DFT results

compound  case  method  remark  result
gaseous Hnacnac  name: N,N'-dimethyl-2,4-pentanediimine (enamine)  PBE0-D3(BJ)//ωB97X-D3(BJ)  -  vertical ionization energy 6.95 eV; adiabatic ionization energy 6.77 eV
Ru-on-Ru(0001) thermal ALD with a Ru(C6H6)(η⁴-1,3-C6H8) half-cycle followed by the O3 half-cycle  doses: 10 Pa for 2 s then 100 Pa for 10 s, with 5 s purges, chd: 1,3-cyclohexadiene  a mean-field microkinetic model on r2SCAN+rVV10//rev-vdW-DF2 (worse than guessing on published processes)  this model missed its lab check; depends on steps whose barriers are unknown; the model has no sink for the precursor's carbon, so any that stays limits growth; self-limited growth  net Ru growth per cycle (400 °C) 2.9 atoms/nm²
the aqueous equilibrium CH2O2 ⇌ CHO2⁻ + H⁺  ligand, in any protonation state: formate  ωB97M-V/SMD//B3LYP-D4 with 12 explicit outer waters plus a DLPNO-CCSD(T) correction found without them  the method's mean absolute error on like measurements is 1.0 log units  pKa at 25 °C 3.1
adsorbed O3 on a bare α-MoO3 (010) surface  molecular adsorbate, areal density 0.77 nm⁻²  r2SCAN+rVV10  -  shortest nonbonded distance from adsorbate O to surface Mo 3.60 Å; largest change in O-O bond length on adsorption 0.006 Å